Computed values

## Li2CdGeO4 (Pmn21)
r²SCAN results
remark: no self-trapped carrier was found
self-trapping energy EST for electrons: 0.00 eV

## Hg8Cd7RuTe8Se8 (P1, no. 1)
r2SCAN+rVV10 results
bulk modulus B: 47 GPa

## AgRhS2 (R3m, no. 160)
HSE results
calculated bandgap: 1.61 eV

## (NSF3)15(NSeF3) (Cm)
HSE06+D3 results
heat of formation: -0.83 eV/atom

## Ca2BiVO6 (Cmc2_1, no. 36)
HSE results
calculated Eg (direct): 4.21 eV

## Ca4NiGa3 (Pmm2, no. 25)
r2SCAN+rVV10 results
bulk modulus B: 41 GPa

## KPd5Sb3 (Cmcm, no. 63), neutral Sb vacancy defect (v(Sb)), Sb-rich growth conditions
r²SCAN results
ΔEf: 2.27 eV

## YGe3 (Pm-3m, no. 221)
r²SCAN results
volumetric mass density: 6.40 g/cc
energy above the convex hull of competing phases: 184 meV per atom
cohesive energy Ec: 4.27 eV/atom
electronic DOS g(EF): 0.53 per eV per atom

## La2Ir3Sn5(101) surface (Ibam, no. 72)
r²SCAN results
remark: on (101), with the saddle 0.21 eV below the gas
dissociative adsorption barrier of gas-phase H2O (r2SCAN): 0.00 eV

## ZnAlAsS (R3m)
HSE06+D3 results
calculated bandgap: 2.34 eV

## U3Ni2Si7 (Pm, no. 6)
r²SCAN results
volume per atom: 16.7 Å³/atom

## Pb16Zn4Ti3SnNb8O48 (Cm, no. 8)
r²SCAN results
heat of formation: -2.16 eV/atom

## K4CdAs2 (R-3m, no. 166)
r²SCAN results
volumetric mass density: 2.58 g/cc
energy above the convex hull of competing phases: -49 meV per atom
cohesive energy Ec: 2.01 eV/atom

## WMo3Se8 (P-6m2, no. 187)
r2SCAN+rVV10 results
heat of formation: -0.72 eV/atom

## NiCu8 (P-3m1)
r²SCAN results
volumetric mass density: 9.26 g/cc
energy above the convex hull of competing phases: 8 meV per atom
cohesive energy Ec: 3.97 eV/atom
electronic DOS g(EF): 0.35 per eV per atom

## Li2MgSi (P-43m, no. 215)
r²SCAN results
heat of formation: -0.27 eV/atom

## baddeleyite-type TaON, interstitial F atom (F(i))
r2SCAN, against HSE06's band edges results
donor ionisation energy (EC − ED): 1.75 eV
acceptor ionization energy ΔEA from the valence band edge: 1.37 eV
min(ET − EV, EC − ET) for the deepest defect level: 1.37 eV

## Rh6Pd5 (P-1, no. 2)
r²SCAN results
remark: 37% if the elements aren't told apart
percentage area of the main crystallographic form in the equilibrium habit: 20 %

## BaAs2S4 (P2_1/c, no. 14)
HSEsol results
calculated bandgap: 2.37 eV

## Sr16V12O39 (P1, no. 1)
r2SCAN+U results
heat of formation: -2.97 eV/atom

## ThAs (Fm-3m), face: (1 1 1), rich: As
r²SCAN results
(111) surface energy γ for the lowest-energy termination at the arsenic-rich limit: 1.33 J/m^2

## Ac4N7 (P-1, no. 2)
r²SCAN results
volumetric mass density: 8.88 g/cc
cohesive energy Ec: 5.35 eV/atom
electronic DOS g(EF): 0.309 per eV per atom

## BiSe2(11-20) surface (R-3m, no. 166)
r2SCAN+D4 results
remark: perhaps lowered by a distortion
E_surf: 0.20 J/m^2

## LiVMoO6(001) surface (P2_1/m, no. 11), slab: large
the study of adsorption in HSE06 (starting from r2SCAN's structures) results
adsorption energy E_ads of OH calculated with the HSE06 hybrid functional: 2.86 eV